Relaxed structures from a DFT study of Mg on Si's site next to vanadium (V, which isn't a vacancy) on Si's site in SiC (P63mc); 4H polytype

They can include metastable forms, forms that only their symmetry keeps from distorting, and reference structures, such as a clean host or a free molecule. Many lattices were held, and may come from another functional. Learned potentials proposed many of the starting structures, and made any amorphous part.

A supercell with the defect (48 C, 1 Mg, 46 Si and 1 V atoms, charge -2, net moment 1 μB), relaxed in r2SCAN:
96
Lattice="9.2337 5.3311 0 -9.2337 5.3311 0 0 5.3311 10.0772" pbc="T T T"
Si 1.54 7.994 -0.001
C 1.54 2.665 1.886
C -6.156 5.333 1.889
C -3.078 5.331 1.887
C -0.001 5.328 1.89
C 3.076 5.33 1.888
C -4.615 7.998 1.893
C -1.536 7.994 1.888
C 1.54 7.995 1.895
C 4.615 8.001 1.888
C 0.005 10.66 1.891
C 6.15 5.34 1.963
C -1.538 2.665 2.066
Si -0.015 1.788 2.53
Si -4.613 4.441 2.513
Si -1.539 4.421 2.531
Si 1.536 4.438 2.513
Si 4.62 4.444 2.524
Si -6.159 7.11 2.513
Si -3.075 7.104 2.515
Si 0 7.101 2.517
Si 3.085 7.108 2.514
Si 6.174 7.125 2.543
Si -1.539 9.778 2.518
Si 1.539 9.774 2.519
C 1.541 4.436 4.41
C -1.539 4.465 4.436
C -6.155 7.103 4.408
C -3.077 7.112 4.414
C 0.001 7.109 4.414
C 3.078 7.102 4.408
C 6.137 7.11 4.444
C -4.626 9.77 4.42
C -1.533 9.774 4.42
C 1.542 9.768 4.412
C 4.615 9.772 4.411
C 0.021 12.428 4.432
Si -3.083 5.334 5.042
Si 0.005 5.331 5.036
Si 3.076 5.328 5.041
Si -7.691 7.991 5.044
Si -4.621 7.996 5.034
Si 1.543 7.992 5.035
Si 4.612 7.995 5.045
Si 7.698 7.999 5.024
Si -3.082 10.668 5.04
Si 0.005 10.664 5.045
Si 3.076 10.66 5.036
Si -1.538 8 5.054
C 0.02 5.323 6.907
C -4.626 7.996 6.905
C -1.541 7.997 6.94
C 1.547 7.99 6.911
C 4.607 7.998 6.922
C -6.153 10.662 6.928
C -3.077 10.669 6.915
C 0 10.664 6.917
C 3.068 10.66 6.921
C 6.136 10.658 6.924
C -1.53 13.327 6.917
C 1.545 13.327 6.928
Si -1.53 6.198 7.538
Si 1.54 6.222 7.559
Si -6.156 8.887 7.567
Si -3.104 8.899 7.575
Si 0.02 8.894 7.577
Si 3.076 8.886 7.565
Si 6.157 8.869 7.553
Si -1.538 11.547 7.556
Si -4.615 11.556 7.565
Si 1.532 11.551 7.567
Si 4.599 11.565 7.554
Si 0.003 14.214 7.56
C -1.476 6.015 9.343
C 6.174 8.785 9.415
C -3.249 8.982 9.383
C 0.158 8.965 9.386
C -1.53 11.529 9.45
C 4.517 11.617 9.417
C 1.549 6.226 9.452
C -6.197 8.907 9.46
C 3.107 8.892 9.457
C -4.634 11.582 9.457
C 1.534 11.572 9.46
C 0.017 14.185 9.454
V 6.162 10.687 10.03
Si -4.637 8.041 10.056
Mg -1.552 7.993 10.054
Si 1.544 8.018 10.057
Si 4.627 8.007 10.073
Si 0.013 10.64 10.059
Si -6.156 10.675 10.07
Si -3.097 10.655 10.055
Si 3.062 10.668 10.068
Si -1.528 13.303 10.065
Si 0.022 15.964 10.069

A supercell with the defect (48 C, 1 Mg, 46 Si and 1 V atoms, charge -2, net moment 1 μB), relaxed in HSE06:
96
Lattice="9.2337 5.3311 0 -9.2337 5.3311 0 0 5.3311 10.0772" pbc="T T T"
Si 1.541 7.994 -0.001
C 1.54 2.664 1.887
C -6.156 5.333 1.889
C -3.078 5.332 1.888
C -0.001 5.328 1.89
C 3.076 5.33 1.889
C -4.615 7.998 1.894
C -1.536 7.995 1.888
C 1.54 7.995 1.895
C 4.615 8.001 1.889
C 0.006 10.66 1.892
C 6.15 5.341 1.962
C -1.538 2.665 2.071
Si -0.014 1.788 2.532
Si -4.613 4.442 2.513
Si -1.539 4.422 2.532
Si 1.536 4.438 2.513
Si 4.62 4.445 2.525
Si -6.159 7.111 2.513
Si -3.075 7.104 2.515
Si 0 7.101 2.517
Si 3.085 7.108 2.514
Si 6.172 7.125 2.545
Si -1.539 9.778 2.519
Si 1.539 9.774 2.519
C 1.542 4.436 4.41
C -1.539 4.466 4.437
C -6.155 7.103 4.408
C -3.077 7.112 4.413
C 0.001 7.109 4.414
C 3.078 7.102 4.409
C 6.137 7.109 4.445
C -4.626 9.77 4.42
C -1.533 9.773 4.42
C 1.542 9.768 4.412
C 4.614 9.772 4.411
C 0.022 12.428 4.432
Si -3.083 5.334 5.041
Si 0.005 5.331 5.036
Si 3.076 5.328 5.041
Si -7.691 7.991 5.045
Si -4.621 7.996 5.033
Si 1.543 7.992 5.035
Si 4.611 7.995 5.045
Si 7.698 7.999 5.021
Si -3.082 10.668 5.039
Si 0.005 10.663 5.044
Si 3.076 10.66 5.036
Si -1.538 7.999 5.053
C 0.02 5.323 6.907
C -4.627 7.996 6.904
C -1.541 7.997 6.939
C 1.547 7.99 6.911
C 4.607 7.998 6.922
C -6.153 10.662 6.928
C -3.077 10.669 6.915
C 0 10.665 6.917
C 3.068 10.66 6.921
C 6.135 10.658 6.921
C -1.53 13.327 6.916
C 1.545 13.327 6.929
Si -1.531 6.196 7.535
Si 1.54 6.222 7.559
Si -6.156 8.887 7.568
Si -3.104 8.899 7.573
Si 0.02 8.894 7.575
Si 3.076 8.886 7.566
Si 6.158 8.87 7.552
Si -1.538 11.547 7.556
Si -4.615 11.556 7.565
Si 1.532 11.551 7.567
Si 4.598 11.565 7.554
Si 0.003 14.214 7.56
C -1.48 6.008 9.344
C 6.174 8.789 9.415
C -3.252 8.984 9.382
C 0.16 8.966 9.385
C 4.521 11.615 9.419
C 1.548 6.226 9.452
C -6.197 8.908 9.46
C 3.107 8.892 9.457
C -1.531 11.53 9.45
C -4.635 11.583 9.458
C 1.535 11.572 9.46
C 0.018 14.184 9.455
V 6.166 10.685 10.03
Si -4.639 8.041 10.055
Mg -1.554 7.993 10.056
Si 1.545 8.018 10.057
Si 4.626 8.007 10.073
Si 0.014 10.641 10.058
Si -6.156 10.675 10.07
Si -3.098 10.657 10.054
Si 3.062 10.669 10.067
Si -1.527 13.303 10.064
Si 0.022 15.962 10.069

A supercell with the defect (48 C, 1 Mg, 46 Si and 1 V atoms, charge -2, net moment 1 μB), relaxed in PBEsol:
96
Lattice="9.2337 5.3311 0 -9.2337 5.3311 0 0 5.3311 10.0772" pbc="T T T"
Si 1.541 7.994 0.001
C 1.541 2.664 1.887
C -6.155 5.333 1.89
C -3.077 5.332 1.887
C -0.001 5.329 1.89
C 3.075 5.329 1.89
C 6.151 5.341 1.947
C -4.615 7.997 1.894
C -1.536 7.996 1.889
C 1.54 7.994 1.896
C 4.616 8 1.888
C 0.007 10.661 1.893
C -1.536 2.665 2.068
Si -0.011 1.787 2.531
Si -4.612 4.441 2.513
Si -1.538 4.425 2.531
Si 1.536 4.437 2.514
Si 4.621 4.444 2.521
Si -6.158 7.11 2.514
Si -3.074 7.105 2.515
Si 0 7.102 2.518
Si 3.085 7.107 2.514
Si 6.172 7.125 2.54
Si -1.539 9.78 2.514
Si 1.541 9.774 2.52
C 1.542 4.436 4.411
C -1.539 4.467 4.435
C -6.155 7.103 4.408
C -3.077 7.113 4.412
C 0.001 7.11 4.414
C 3.078 7.102 4.408
C 6.136 7.11 4.442
C -4.625 9.771 4.418
C -1.534 9.775 4.417
C 1.543 9.768 4.413
C 4.614 9.772 4.41
C 0.022 12.428 4.431
Si -3.083 5.335 5.039
Si 0.006 5.333 5.036
Si 3.077 5.328 5.042
Si -7.69 7.991 5.046
Si -4.621 7.997 5.032
Si 1.543 7.992 5.035
Si 4.611 7.995 5.045
Si 7.698 8 5.019
Si -3.082 10.669 5.037
Si 0.005 10.663 5.044
Si 3.077 10.66 5.037
Si -1.538 8.001 5.052
C 0.019 5.324 6.909
C -4.625 7.995 6.904
C -1.542 7.997 6.938
C 1.546 7.989 6.911
C 4.606 7.999 6.923
C -6.152 10.661 6.929
C -3.077 10.669 6.914
C -0.001 10.664 6.917
C 3.068 10.659 6.923
C 6.136 10.657 6.92
C -1.53 13.328 6.915
C 1.545 13.327 6.931
Si -1.533 6.199 7.535
Si 1.54 6.222 7.561
Si -6.155 8.887 7.569
Si -3.103 8.899 7.571
Si 0.018 8.893 7.574
Si 3.074 8.886 7.567
Si 6.157 8.871 7.552
Si -1.538 11.548 7.556
Si -4.614 11.556 7.565
Si 1.531 11.551 7.568
Si 4.6 11.564 7.554
Si 0.002 14.215 7.561
C -1.485 6.004 9.346
C 6.173 8.796 9.418
C -3.249 8.984 9.382
C 0.155 8.962 9.387
C -1.53 11.532 9.45
C 4.521 11.61 9.419
C 1.549 6.224 9.454
C -6.195 8.906 9.461
C 3.104 8.89 9.458
C -4.633 11.585 9.458
C 1.534 11.571 9.462
C 0.017 14.185 9.455
V 6.154 10.686 10.026
Si -4.636 8.039 10.059
Mg -1.558 7.987 10.055
Si 1.544 8.014 10.059
Si 4.627 8.011 10.076
Si 0.011 10.642 10.06
Si -6.153 10.675 10.071
Si -3.096 10.659 10.055
Si 3.06 10.664 10.07
Si -1.528 13.306 10.067
Si 0.024 15.961 10.073

A supercell with the defect (48 C, 1 Mg, 46 Si and 1 V atoms, charge -2, net moment 1 μB), relaxed in RPBE:
96
Lattice="9.2337 5.3311 0 -9.2337 5.3311 0 0 5.3311 10.0772" pbc="T T T"
Si 1.54 7.994 0
C 1.54 2.663 1.887
C -6.155 5.333 1.89
C -3.077 5.332 1.887
C -0.002 5.328 1.89
C 3.075 5.329 1.889
C -4.615 7.998 1.894
C -1.536 7.995 1.888
C 1.54 7.994 1.896
C 4.616 8 1.888
C 0.007 10.661 1.892
C 6.151 5.341 1.96
C -1.537 2.665 2.067
Si -0.012 1.787 2.531
Si -4.612 4.441 2.513
Si -1.539 4.424 2.531
Si 1.536 4.437 2.513
Si 4.62 4.444 2.524
Si -6.158 7.11 2.514
Si -3.074 7.105 2.515
Si 0 7.101 2.518
Si 3.085 7.107 2.514
Si 6.172 7.125 2.543
Si -1.538 9.779 2.517
Si 1.54 9.774 2.519
C 1.542 4.436 4.41
C -1.539 4.467 4.435
C -6.155 7.103 4.408
C -3.077 7.113 4.412
C 0.001 7.11 4.413
C 3.078 7.102 4.408
C 6.136 7.11 4.444
C -4.626 9.771 4.42
C -1.533 9.774 4.419
C 1.542 9.768 4.412
C 4.615 9.772 4.41
C 0.022 12.428 4.431
Si -3.083 5.335 5.04
Si 0.006 5.332 5.035
Si 3.076 5.328 5.042
Si -7.69 7.991 5.045
Si -4.621 7.997 5.032
Si 1.543 7.992 5.035
Si 4.611 7.995 5.045
Si 7.699 8 5.019
Si -3.082 10.668 5.037
Si 0.005 10.663 5.044
Si 3.076 10.66 5.036
Si -1.538 8 5.053
C 0.02 5.324 6.907
C -4.625 7.996 6.904
C -1.542 7.998 6.939
C 1.546 7.989 6.911
C 4.606 7.999 6.922
C -6.152 10.662 6.929
C -3.077 10.669 6.914
C -0.001 10.664 6.917
C 3.068 10.659 6.922
C 6.136 10.658 6.922
C -1.53 13.327 6.915
C 1.545 13.327 6.93
Si -1.531 6.199 7.534
Si 1.54 6.222 7.56
Si -6.155 8.887 7.569
Si -3.103 8.898 7.572
Si 0.019 8.893 7.575
Si 3.075 8.886 7.567
Si 6.157 8.87 7.552
Si -1.538 11.548 7.556
Si -4.614 11.556 7.565
Si 1.531 11.551 7.568
Si 4.598 11.565 7.553
Si 0.003 14.215 7.56
C -1.477 6.01 9.344
C 6.174 8.788 9.416
C -3.248 8.982 9.383
C 0.155 8.962 9.387
C -1.53 11.53 9.45
C 4.515 11.616 9.417
C 1.55 6.226 9.453
C -6.196 8.907 9.461
C 3.105 8.891 9.458
C -4.633 11.583 9.458
C 1.532 11.571 9.461
C 0.017 14.185 9.455
V 6.157 10.688 10.029
Si -4.637 8.041 10.058
Mg -1.555 7.989 10.056
Si 1.545 8.015 10.059
Si 4.627 8.009 10.075
Si 0.011 10.641 10.06
Si -6.154 10.675 10.071
Si -3.096 10.658 10.055
Si 3.059 10.666 10.069
Si -1.527 13.304 10.066
Si 0.025 15.962 10.072
